DFT results

When a Si dangling bond (Si₂O back-bonds) near the interface of SiO2 with Si0.75Ge0.25(001) strained to the Si lattice (0.7 Å into the Si0.75Ge0.25 from interface 2, total charge 0, reaction: Si-H + H′2 → Si-H′ + HH′) is calculated with r²SCAN+rVV10 + transition-state theory with a kT/h prefactor (remark: one path at one site in one model; the same calculation in HSE06 missed its lab check), the order of magnitude, log10(k/s⁻¹), of the forward rate with zero-point vibrational energy correction at 125 °C is -4.8 and the order of magnitude, log10(k/s⁻¹), of the forward rate with zero-point vibrational energy correction at 400 °C is 2.7.
When a C dangling bond back-bonded to three Si atoms near the interface of SiO2 on the polar (0001) and (000-1) faces of 4H-SiC (0.8 Å into the 4H-SiC from interface 2, the C face, (000-1), of 4H-SiC against SiO2, total charge 0, reaction: C-H + H′2 → C-H′ + HH′) is calculated with r²SCAN + transition-state theory with a kT/h prefactor (remark: one path at one site in one model; the same calculation in HSE06 missed its lab check), the order of magnitude, log10(k/s⁻¹), of the forward rate with zero-point vibrational energy correction at 125 °C is -31.3, the order of magnitude, log10(k/s⁻¹), of the forward rate with zero-point vibrational energy correction at 400 °C is -13.0, the log10 of the reverse-reaction rate per second with zero-point vibrational energy correction, 125 °C is -30.1 and the log10 of the reverse-reaction rate per second with zero-point vibrational energy correction, 400 °C is -12.3.
We ran HSE06 + transition-state theory with a kT/h prefactor on a Si dangling bond (backed by three Si, a centre of the Pb family) near the interface of SiO2 on Si(110) (0.7 Å into the Si from interface 2, total charge 0, reaction: Si• + H2 → Si-H + H) (remark: one path at one site in one model; the bonds that change differ from those named; the released atom ends up bonded, not free; this method missed its lab check) and found that its order of magnitude, log10(k/s⁻¹), of the forward rate with zero-point vibrational energy correction at 125 °C is 2.6, its order of magnitude, log10(k/s⁻¹), of the forward rate with zero-point vibrational energy correction at 400 °C is 7.0, its log10 of the reverse-reaction rate per second with zero-point vibrational energy correction, 125 °C is 7.0 and its log10 of the reverse-reaction rate per second with zero-point vibrational energy correction, 400 °C is 9.7.
We ran HISS + transition-state theory with a kT/h prefactor on near-interface V_O, amorphous HfO2 on 1L MoS2 (3.1 Å into the amorphous HfO2 from interface 1, total charge +1, reaction: H in the O vacancy → the vacancy + H on a nearby anion) (remark: one path at one site in one model; not checked against measurements) and found that its order of magnitude, log10(k/s⁻¹), of the forward rate with zero-point vibrational energy correction at 125 °C is -20.1 and its order of magnitude, log10(k/s⁻¹), of the forward rate with zero-point vibrational energy correction at 400 °C is -6.4.
We ran RPBE + transition-state theory with a kT/h prefactor on Si dangling bond back-bonded to two Si and one O near the Al2O3/Si(001) interface (0.6 Å into the Si from interface 1, the upper (001) face of Si against Al2O3, total charge 0, reaction: Si-H + HF → Si-F + H2) (remark: one path at one site in one model; not checked against measurements) and found that its order of magnitude, log10(k/s⁻¹), of the forward rate with zero-point vibrational energy correction at 125 °C is -3.7, its order of magnitude, log10(k/s⁻¹), of the forward rate with zero-point vibrational energy correction at 400 °C is 3.3, its log10 of the reverse-reaction rate per second with zero-point vibrational energy correction, 125 °C is -2.6 and its log10 of the reverse-reaction rate per second with zero-point vibrational energy correction, 400 °C is 4.0.
When an N dangling bond (backed by two Si and one Ga) near the interface of Si3N4 on the polar faces of GaN (1.1 Å into the amorphous Si3N4 from interface 1, the Ga face, (0001), of GaN against Si3N4, total charge 0, reaction: N-H + H′2 → N-H′ + HH′) is calculated with r²SCAN + transition-state theory with a kT/h prefactor (remark: one path at one site in one model; not checked against measurements), the order of magnitude, log10(k/s⁻¹), of the forward rate with zero-point vibrational energy correction at 125 °C is -24.0, the order of magnitude, log10(k/s⁻¹), of the forward rate with zero-point vibrational energy correction at 400 °C is -8.7, the log10 of the reverse-reaction rate per second with zero-point vibrational energy correction, 125 °C is -24.0 and the log10 of the reverse-reaction rate per second with zero-point vibrational energy correction, 400 °C is -8.7.
We ran HISS + transition-state theory with a kT/h prefactor on V_N near the Si3N4/Al0.25Ga0.75N interface on the polar faces of Al0.25Ga0.75N (3.9 Å into the Al0.25Ga0.75N from interface 1, the metal face, (0001), of Al0.25Ga0.75N against Si3N4, total charge +2, reaction: H in the N vacancy → the vacancy + H on a nearby anion) (remark: one path at one site in one model; not checked against measurements) and found that its order of magnitude, log10(k/s⁻¹), of the forward rate with zero-point vibrational energy correction at 125 °C is -19.2 and its order of magnitude, log10(k/s⁻¹), of the forward rate with zero-point vibrational energy correction at 400 °C is -5.8.
When an As dangling bond (backed by one As, one Ga and one In) near the interface of Al2O3 on As-terminated In0.5Ga0.5As(001) (1.4 Å into the In0.5Ga0.5As from interface 2, the lower As-terminated (001) face of In0.5Ga0.5As against Al2O3, total charge -1, reaction: As-H + H in a bond of the channel → bare As + H2) is calculated with HSE06 + transition-state theory with a kT/h prefactor (remark: one path at one site in one model; the bonds that change differ from those named; not checked against measurements), the order of magnitude, log10(k/s⁻¹), of the forward rate with zero-point vibrational energy correction at 125 °C is -2.8, the order of magnitude, log10(k/s⁻¹), of the forward rate with zero-point vibrational energy correction at 400 °C is 3.8, the log10 of the reverse-reaction rate per second with zero-point vibrational energy correction, 125 °C is -1.8 and the log10 of the reverse-reaction rate per second with zero-point vibrational energy correction, 400 °C is 4.4.